UTe4Br5 (space group P-1) | r2SCAN+rVV10 | mean Bader basin volume (U) 19.8 Å³ | mean Bader basin volume (Te) 37.1 Å³ | mean Bader basin volume (Br) 36.4 Å³
rhombohedral Al₂Fe₁₅Nd₂ (space group R3̄m, No. 166) | r²SCAN | mean Bader basin volume (Nd) 18.7 Å³ | mean Bader basin volume (Fe) 14.3 Å³ | mean Bader basin volume (Al) 10.7 Å³
Hf6PtBi (space group Pm-3) | r²SCAN | mean Bader basin volume (Hf) 18.1 Å³ | mean Bader basin volume (Pt) 29.5 Å³ | mean Bader basin volume (Bi) 28.7 Å³
C2H4N2O4 (space group P-1) | r2SCAN+rVV10 | mean Bader basin volume (C) 6.2 Å³ | mean Bader basin volume (H) 5.3 Å³ | mean Bader basin volume (O) 14.8 Å³ | mean Bader basin volume (N) 8.8 Å³
hexagonal AgPdBa₂Sb₂ (space group P6̄m2, No. 187) | r2SCAN+rVV10 | mean Bader basin volume (Ba) 28.1 Å³ | mean Bader basin volume (Pd) 27.3 Å³ | mean Bader basin volume (Ag) 26.3 Å³ | mean Bader basin volume (Sb) 36.5 Å³
tetragonal In₂AuTi₃ (space group P4/mmm, No. 123) | r²SCAN | mean Bader basin volume (Ti) 12.8 Å³ | mean Bader basin volume (Au) 23.4 Å³ | mean Bader basin volume (In) 24.7 Å³
CdPaPuO6 (space group P42nm) | r2SCAN+U | mean Bader basin volume (Cd) 14.7 Å³ | mean Bader basin volume (Pa) 16.0 Å³ | mean Bader basin volume (Pu) 15.0 Å³ | mean Bader basin volume (O) 14.7 Å³
monoclinic W₂AgO₂F₉ (space group P2/c, No. 13) | r2SCAN+rVV10 | mean Bader basin volume (Ag) 18.9 Å³ | mean Bader basin volume (W) 8.7 Å³ | mean Bader basin volume (O) 15.4 Å³ | mean Bader basin volume (F) 13.1 Å³